| crystal | system | functional | remark | result |
|---|---|---|---|---|
| hexagonal Laves phase ScOs2 | - | r²SCAN + Boltzmann transport | this method missed its lab check; the mean free path is too short for Boltzmann transport to be reliable | a-axis phonon-limited resistivity at 373 K 132 μΩ cm; electrical resistivity due to phonon scattering at 373 K, current along c 46.8 μΩ cm; direction-averaged phonon-limited resistivity at 373 K 82.3 μΩ cm |
| the reaction Al(N(CH3)2)(C2H5)* → Al(C2H5)* + N(CH3)2* on Al-terminated Al3Ta(110) | - | RPBE//rev-vdW-DF2 | - | forward activation barrier from the adsorbed reactant 0.85 eV |
| amorphous InGaZnO4 of low density (5.53 g/cm³) | O atom (of a hydroxyl; neighbours Ga at 1.89 Å (which has 4 O), In at 2.16 Å (6 O); H at 1.010 Å; 1.01 Å from the defect) at interstitial H (charge -1; as a hydroxyl; nearest metals Ga at 2.3 Å, Zn at 2.6 Å, In at 2.8 Å, In at 2.8 Å and Zn at 2.9 Å) | HSE06 ΔSCF on r²SCAN geometries | a learned potential made the glass; it may ionize in a larger cell; metals trap two of the electrons, and in HSE06 such forms are almost never as stable as charge +1; includes a lasting rearrangement of the glass; without the cell's charged background, about 0.2 eV higher per unit of positive charge | O 1s XPS binding energy shift vs. the mean over O atoms in the defect-free film 1.24 eV |
| gaseous Ni(C2Me2)(CO) | name: (2-butyne)(carbonyl)nickel | ωB97M-V//ωB97X-D3(BJ) | not checked against measurements | adiabatic electron affinity (AEA) 0.42 eV |